Computed values

[rev-vdW-DF2] Al/Rh-terminated RhAl(110) with N in a subsurface interstitial position, 4 N adatoms per cell (5.3 nm⁻²), the most weakly bound one moved to its preferred site between 2.15 and 4.3 Å deep while the rest remain adsorbed: height of N above the clean surface's top atoms = -3.20 Å, distance from N to the nearest Al = 1.82 Å, distance from N to the nearest Rh = 2.14 Å, distance from N to the nearest other N of the layer = 4.42 Å, Bader charge of N = -1.59 e